Computed values

Formula & Space group & System & Theory & Remark & Result \\
\hline
alpha-Ga$_2$O$_3$ & - & Ca-for-Ga substitution (Ca$_\text{Ga}$), Δμ$_i$ = 0 for all elements, relative to the elemental phases & HSE06 & not checked against measurements & formation energy with Fermi level in mid gap -0.15 eV; most stable charge with Fermi level in mid gap -1 e; formation energy with Fermi level at valence band top (charge +2) 0.01 eV; formation energy with Fermi level at valence band top (charge +1) 0.40 eV; formation energy with Fermi level at valence band top (charge -1) 2.17 eV \\
ordered Ga$_{0.25}$Al$_{0.75}$P & P-43m & Ca-for-Al substitution (Ca$_\text{Al}$), ordered compound, μ$_i$ set to the pure elements & r2SCAN with HSE06 band edges & not converged with the cell's size; not checked against measurements & formation energy with Fermi level in mid gap 1.18 eV; most stable charge with Fermi level in mid gap -1 e \\
luzonite Ga$_{0.75}$Al$_{0.25}$As & - & Sn-for-Al substitution (Sn$_\text{Al}$), ordered compound, μ$_i$ set to the pure elements & r2SCAN with HSE06 band edges & not checked against measurements & formation energy with Fermi level in mid gap 1.37 eV; most stable charge with Fermi level in mid gap 1 e \\
rock-salt PbSe & - & Bi-for-Pb substitution (Bi$_\text{Pb}$), Δμ$_i$ = 0 for all elements, relative to the elemental phases & rev-vdW-DF2 with HSE06 band edges & not checked against measurements & formation energy with Fermi level in mid gap 0.44 eV; most stable charge with Fermi level in mid gap 1 e \\
Bi3SbTe6 & R-3m & interstitial Mo, an ordered alloy, with the pure elements as reservoirs & HSE06 & a lower state may be missing; a hybrid suits this metal reservoir poorly; not checked against measurements & formation energy with Fermi level in mid gap 1.45 eV; most stable charge with Fermi level in mid gap 3 e; formation energy with Fermi level at valence band top (charge +3) 0.37 eV; formation energy with Fermi level at valence band top (charge +2) 0.90 eV; formation energy with Fermi level at valence band top (charge +1) 1.54 eV; formation energy with Fermi level at valence band top (charge 0) 2.26 eV \\
wurtzite InN & P6$_3$mc & interstitial Ag atom (Ag$_\text{i}$), Δμ$_i$ = 0 for all elements, relative to the elemental phases & rev-vdW-DF2 with HSE06 band edges & an unsure finite-size correction; a lower state may be missing; not checked against measurements & formation energy with Fermi level in mid gap 2.72 eV; most stable charge with Fermi level in mid gap 1 e \\
ferroelectric TaLiO$_3$ & R3c & W-for-Li substitution (W$_\text{Li}$), Δμ$_i$ = 0 for all elements, relative to the elemental phases & HSE06 & an unsure finite-size correction; a hybrid suits this metal reservoir poorly; not checked against measurements & formation energy with Fermi level in mid gap -0.06 eV \\
ordered Ga$_{0.875}$Al$_{0.125}$As & F-43m & interstitial Pt atom (Pt$_\text{i}$), ordered compound, μ$_i$ set to the pure elements & HSE06 & a lower state may be missing; a hybrid suits this metal reservoir poorly; not checked against measurements & formation energy with Fermi level in mid gap 1.44 eV; most stable charge with Fermi level in mid gap 0.00 e; formation energy with Fermi level at valence band top (charge 0) 1.44 eV \\